Simulation summary

transition-state theory on HSE06-D3(BJ)//r²SCAN+rVV10 predicts that Hf(NO3)4 adsorbed on β-Si3N4(0001) with 6.0 OH and 6.0 NH per nm² (1.50 nm² cell) (remark: not checked against measurements; includes a surface proton's move; the slab has a lower form) has a Arrhenius activation energy of molecular desorption (250 °C) of 1.57 eV, a log10 of the rate constant of molecular desorption in s⁻¹ (150 °C) of 0.5, a log10 of the rate constant of molecular desorption in s⁻¹ (250 °C) of 4.1, a log10 of the rate constant of molecular desorption in s⁻¹ (350 °C) of 6.5 and a log10 of the rate constant of molecular desorption in s⁻¹ (450 °C) of 8.2.

r2SCAN predicts that an O atom (bonded to 3 In and 1 Ga; 3.58 Å from the defect) at an O vacancy (charge 0; the missing O was bonded to 4 In; nearest metals In at 1.7 Å, In at 2.1 Å, In at 2.5 Å, In at 2.6 Å and Ga at 3.8 Å) in amorphous ternary oxide containing indium and gallium in a mole ratio of 1 to 1 (remark: not checked against measurements; a learned potential made the glass; includes a lasting rearrangement of the glass; with the core hole its sign may differ) has an initial-state O 1s binding-energy shift (relative to its element's mean in the defect-free film) of 0.16 eV and an initial-state O 1s binding-energy shift (relative to the same atom without the defect) of 0.05 eV.

HSE06 gives a near-interface Ge dangling-bond defect backed by one Ge and two Si at SiO2 on relaxed Si0.75Ge0.25(001) (within Si0.75Ge0.25, 1.4 Å from interface no. 1) (remark: one site in one model; this method failed its lab check on Si and SiC) a vertical level above valence band of Si0.75Ge0.25 (charge 0 to -1) of 1.14 eV, a relaxation energy after the vertical transition (charge 0 to -1) of 0.35 eV, a vertical level above valence band of Si0.75Ge0.25 (charge -1 to 0) of 0.33 eV, a relaxation energy after the vertical transition (charge -1 to 0) of 0.46 eV and a mass-weighted displacement ΔQ between the charge states (0/-1) of 4.7 amu^½ Å.

HISS gives H_i in a-In-Ga-O (In:Ga = 1:5) (180-atom supercell, sample 7) (remark: a learned potential made the glass; the activation energy is too high, to judge by measurements) a long-range migration barrier from the deepest site (charge +1) of 1.59 eV.

PBEsol on r²SCAN+rVV10 geometries gives a free-standing (111) film of 5 cation layers cut from polar orthorhombic (Pca21) Hf0.5Zr0.5O2 (polar axis c, Hf and Zr in alternate planes, with 1 × (NH2⁻ added on the positive face and H⁺ added on the negative face) per 45 Å² cell) (remark: not checked against measurements) a surface energy (mean of both faces, relative to the crystal and free NH3 at 0 K) of 1.04 J/m², an energy relative to the bulk monoclinic (P21/c) phase and free NH3 at 0 K of 349.2 meV per cation, an energy of the crystal that it was cut from relative to the bulk monoclinic (P21/c) phase of 55.2 meV per cation and an energy change from the bare film (per pair of charges put on the faces, taking up NH3, negative if favorable) of -1.770 eV.

PBEsol on r²SCAN geometries predicts that ruthenium impurity atoms dissolved in ZrC (zirconium carbide) (space group Fm-3m) (rich limits from the elemental reference phases or the onset of spontaneous vacancy formation, neglecting secondary compound phases) (remark: the same calculation in r2SCAN missed its lab check; this route is in doubt) has an equilibrium activation energy of diffusion by Zr vacancies, from its most stable site (Zr-rich) of 10.10 eV and an equilibrium activation energy of diffusion by Zr vacancies, from its most stable site (C-rich) of 9.13 eV.

RPBE-D3(0) on r²SCAN+rVV10 geometries predicts that one H2O molecule on free-standing graphene with a divacancy (remark: r2SCAN+rVV10 missed its lab check on the few such cases measured; bonds of the sheet break open; one such state, which may not be the lowest) has an energy relative to the free gas (dissociated and chemisorbed) of -3.74 eV.

r²SCAN on PBEsol geometries gives randomly distributed Si_Ta substitutional defects in TaN (tantalum nitride) (space group Fm-3m) (Ta-site fraction 24%, overall site fraction 12.0/100) (remark: the perfect host distorts too; many defects may have changed form on relaxing) a density of states at the Fermi level of 0.24 states/(eV atom).

PBE0-D3(BJ)//ωB97X-D3(BJ) gives the gas-phase dissociation GaMe(OSiMe3) → Ga(OSiMe3) + CH3 (remark: not checked against measurements) a bond dissociation energy at 0 K of 0.84 eV.

B2GP-PLYP-D3(BJ)//ωB97X-D3(BJ) predicts that the gas-phase dissociative ionization e⁻ + AcOEt → CH3CH2OCO + CH3⁺ + 2 e⁻ (parent molecule: ethyl acetate) (remark: this method's mean absolute error is over its lab check's limit) has a thermochemical threshold energy at 0 K of 13.66 eV.

optB86b-vdW on r²SCAN geometries predicts that vacancy-mediated tin diffusion in TiAl3 intermetallic (space group I4/mmm) (occupying the Al lattice site, associated with a missing Al atom) (remark: the same calculation in r2SCAN missed its lab check; an upper bound) has an activation energy of diffusion at a fixed vacancy concentration of 0.53 eV.

PBEsol ΔSCF on r²SCAN+rVV10 geometries gives a Cl atom (bonded to Hf; accepting an H bond from O; Cl-Hf 2.47 Å; one of 2 alike) of intact adsorbed HfCl4 on amorphous Al2O3 with 7.2 OH per nm² (coverage 0.90 per nm²) (remark: its lab check passed, but had no case like this; one small patch, and a learned potential made the glass; the surface is metastable, as it has a lower form; a bond of the surface opens) a core-level Cl 2p3/2 binding energy (from the vacuum level of the adsorbate-free surface, calibrated to one measured line) of 202.96 eV.